When the junction between β-Ga0.75Al1.25O3 and β-Ga1.5Al0.5O3, coherently strained to (010)-oriented β-Ga0.75Al1.25O3 is calculated with a dielectric-dependent hybrid + spin-orbit coupling (remark: this method failed a lab check: barrier for holes), the hole barrier from the first layer into the second is -0.153 eV. When the junction between AlN and Ga0.8125Al0.1875N, coherently strained to (0001)-oriented AlN is calculated with HSE06 + spin-orbit coupling (remark: this method failed a lab check: barrier for holes), the hole barrier from the first layer into the second is -0.732 eV. When β-Al0.5In0.25Ga1.25O3/β-Al0.5Ga1.5O3 on β-Ga2O3(010) is calculated with a dielectric-dependent hybrid + spin-orbit coupling (remark: this method failed a lab check: barrier for holes), the hole barrier from the first layer into the second is 0.0342 eV. When ZnO/Mg0.1875Zn0.8125O on ZnO(10−10) is calculated with HSE06 + spin-orbit coupling (remark: this method failed a lab check: barrier for holes), the hole barrier from the first layer into the second is 0.141 eV. We ran a dielectric-dependent hybrid + spin-orbit coupling on the junction between β-Ga0.75Al1.25O3 and β-Ga2O3, coherently strained to (010)-oriented β-AlGaO3 (remark: this method failed a lab check: barrier for holes) and found that its hole barrier from the first layer into the second is -0.0816 eV. When the junction between BaGe0.5Hf0.5O3 and Ca0.5Pb0.5Sn0.5Ti0.5O3, coherently strained to (001)-oriented Ba0.5Pb0.5Sn0.5Ti0.5O3 is calculated with a dielectric-dependent hybrid + spin-orbit coupling, the hole barrier from the first layer into the second is -1.24 eV, the calculated first layer's gap is 6.33 eV and the calculated second layer's gap is 3.31 eV. We ran HSE06 + spin-orbit coupling on the junction between Ge and In0.375Al0.25Ga0.375As0.25P0.75, coherently strained to (110)-oriented Ge and found that its hole barrier from the first layer into the second is 1.02 eV, its calculated first layer's gap is 0.716 eV and its calculated second layer's gap is 2.04 eV. We ran HSE06 + spin-orbit coupling on the junction between Zn0.8125Cd0.1875O and Zn0.75Cd0.25O, coherently strained to (10−10)-oriented Zn0.8125Cd0.1875O (remark: this method failed a lab check: barrier for holes) and found that its hole barrier from the first layer into the second is 0.0627 eV.